{"formula": "Zr₆MoW₃", "sg": "Amm2, No. 38", "xc": "hybrid DFT (HSE06)", "DOS near E_F (about ±0.4 eV) [states/eV per atom]": 1.074}